## CaB$_4$S$_7$ (No. 31)
r2SCAN meta-GGA results
magnetization M: 0.0 Bohr magnetons per atom

## Co$_3$InSnS$_2$ (No. 166)
r2SCAN meta-GGA results
magnetization M: 0.0 Bohr magnetons per atom

## LaCoAl4 (Pmma)
r2SCAN meta-GGA results
magnetization M: 0.0 Bohr magnetons per atom

## orthorhombic lead bismuth niobate
r2SCAN meta-GGA results
magnetization M: 0.0 Bohr magnetons per atom

## LiMnI$_4$ (No. 10)
r2SCAN+rVV10 results
magnetization M: 0.7 Bohr magnetons per atom

## CaBe2Ge2-type CeNi$_2$As$_2$
r2SCAN meta-GGA results
magnetization M: 0.0 Bohr magnetons per atom

## Li$_2$ZnSe$_2$ (No. 156)
r2SCAN+rVV10 results
magnetization M: 0.0 Bohr magnetons per atom

## Ti$_3$GeO$_8$ (No. 65)
HSEsol results
magnetization M: 0.0 Bohr magnetons per atom

## Ni$_2$Te (No. 164)
r2SCAN+rVV10 results
magnetization M: 0.0 Bohr magnetons per atom

## KBiGeTe$_3$ (No. 156)
r2SCAN meta-GGA results
magnetization M: 0.0 Bohr magnetons per atom

## Ca$_2$Ag$_2$Hg (No. 12)
r2SCAN+rVV10 results
magnetization M: 0.0 Bohr magnetons per atom

## SrSe$_3$ (No. 113)
r2SCAN meta-GGA results
magnetization M: 0.0 Bohr magnetons per atom